First-principles data

When a vacuum-separated HfO2 (111) slab containing 5 cation layers and constructed from the monoclinic structure (space group P21/c) (surface peroxide formed by adding 4 O to each face of the 49 Å² cell) is calculated with r2SCAN+rVV10 (remark: the same calculation in HSE06 missed its lab check; the k-mesh can miss a band edge), the average bulk-referenced IP of the two surfaces is 8.46 eV. When a free-standing (111) slab of polar orthorhombic (Pca21) ZrO2 with 10 cation layers (polar direction c, 46 Å² surface cell with 1 H⁺ attached to the negative face and 1 OH⁻ to the positive face) is calculated with one-shot HSE06 on r2SCAN+rVV10 orbitals and geometries (remark: not checked against measurements; sensitive to the arrangement of H; the k-mesh can miss a band edge), the ionization energy at the positive polar face is 7.29 eV, the ionization potential of the negatively polarized surface is 6.66 eV, the Eea (positively polarised face) is 2.17 eV, the electron affinity E_vac − EC on the side with negative bound polarization charge is 1.55 eV and the calculated band-gap energy (counting any surface states) is 5.12 eV. When a freestanding Hf0.5Zr0.5O2 membrane with (101) faces and 10 cation layers, derived from the tetragonal P42/nmc polymorph (Miller indices referred to a 3.6 × 3.6 × 5.2 Å cell, alternating Hf and Zr planes, clean surface) is calculated with r2SCAN+rVV10 (remark: not checked against measurements; the k-mesh can miss a band edge), the IP (average of both sides) is 7.13 eV, the electron affinity E_vac − EC (avg. of both sides) is 2.77 eV and the calculated band-gap energy (counting any surface states) is 4.36 eV. When a vacuum-separated HfO2 (-111) slab containing 6 cation layers and constructed from the monoclinic structure (space group P21/c) (2×1 cell, bare, doped with 2 Al for Hf and 1 O vacancy per 87 Å² cell, dopants in the second cation layer) is calculated with one-shot HSE06 on r2SCAN+rVV10 orbitals and geometries (remark: not checked against measurements; the k-mesh can miss a band edge), the ionisation energy I for the face near the dopant sites is 7.35 eV, the IP (far surface) is 7.61 eV, the dopant-side electron affinity is 1.94 eV, the EEA at the face opposite the dopant side is 2.20 eV and the calculated band-gap energy (counting any surface states) is 5.41 eV.